crystal, space group, system, functional, remark, change in defect formation energy at +2% biaxial strain in the (001) plane for charge state 0 [meV]
theta-Al2O3, C2/m, "Mg on Al's site next to Mg on Al's site, in its lowest form at each charge", HSE, the supercell may bias an open shell's anisotropy; a charge isn't stable at this strain; not checked against measurements, -532
β-Ga2O3, -, "Mg(Ga)-Ga(i) complex, ground-state structure at each charge state q", HSE, a charge isn't stable at this strain; not checked against measurements, -248